PET-OMat-S (machine-learned potential) predicts that L10 NiFe (P4/mmm) (started as Cmmm) has a ΔH<sub>f</sub> of -0.06 eV per atom.
r2SCAN+SOC gives hexagonal InBP<sub>2</sub> (P-6m2) (with the lattice vectors of GaBP<sub>2</sub>) a density of states N(E) averaged over approximately E<sub>F</sub> ± 0.2 eV of 0.085 states/eV per atom.
DFT (PBEsol) predicts that tetragonal Hg<sub>2</sub>CaSb<sub>2</sub> (I4/mmm) (under 4 GPa pressure) has a density of states N(E) averaged over approximately E<sub>F</sub> ± 0.2 eV of 0.456 states/eV per atom.
RPBE predicts that rhombohedral ordered W<sub>0.5</sub>Mo<sub>0.5</sub> (R-3m) has a mean atomic volume of 16.6 Å3/atom.